Simulation summary

## HfSiGe5C7 (Cm)
PBEsol results
energy of formation: 0.27 eV per atom

## W2Mo3Se10 (Cm)
r2SCAN+D3(BJ) results
mean spacing of the layers: 6.512 Å

## Nb2W2Mo (110) (#42), 9.1 Å film
AM05 results
density of states within about 0.2 eV of the Fermi level: 0.826 states/eV per atom

## TaVMo2O11 (R3m)
vdW-DF-C09 results
energy of formation: -2.36 eV per atom